Simulation summary

compound & symmetry & theory & result & lab value \\
\hline
tetragonal Mg$_2$CoIr$_5$B$_2$ & P4/mbm & r2SCAN & √⟨u²⟩ per Cartesian component for Mg at 298 K 0.083 Å; √⟨u²⟩ per Cartesian component for Co at 298 K 0.062 Å; √⟨u²⟩ per Cartesian component for Ir at 298 K 0.060 Å; √⟨u²⟩ per Cartesian component for B at 298 K 0.072 Å & - \\
cubic Mn (elemental manganese) & Im$\bar{3}$m & r2SCAN & formation energy 0.00 eV atom⁻¹ & Mn (β, P4332): formation enthalpy 2 kJ/mol (298 K) \\
monoclinic Na$_5$GeP$_3$ & P2$_1$/c & r2SCAN & ω$_{max}$ 362 cm⁻¹; frequency of the highest longitudinal optical (LO) mode at the Γ point 362 cm⁻¹; centroid of the phonon DOS 177 cm⁻¹; Debye temperature from the mean lattice vibrational frequency 340 K; width of the largest phonon bandgap 9 cm⁻¹; zero-point energy 33.0 meV atom⁻¹ & - \\
Ag2CdGeS4 & Pna21 & r2SCAN & lattice vibrational free energy at 50 K 32 meV atom⁻¹; lattice vibrational free energy at 100 K 26 meV atom⁻¹; lattice vibrational free energy at 200 K 3 meV atom⁻¹; lattice vibrational free energy at 298 K -31 meV atom⁻¹; lattice vibrational free energy at 600 K -175 meV atom⁻¹; lattice vibrational free energy at 1000 K -426 meV atom⁻¹ & - \\